rVV10 run on ordered GeS0.5Te0.5 in R3m, at 6 GPa (remark: without LO-TO splitting) finished: ω_max(Γ) = 216 cm^-1
r²SCAN run on IrRu2 in P-6m2 (remark: without LO-TO splitting) finished: ω_max(Γ) = 261 cm^-1
r2SCAN+D3(BJ) run on Zr3S2SeTe3 in Cm, at 6 GPa finished: N(E) within ~0.2 eV of EF = 0.427 states/eV per atom
SCAN run on SbRh3 in Pm-3m, +2.4% biaxial strain in the (001) plane finished: cell volume per atom = 15.3 Å^3/atom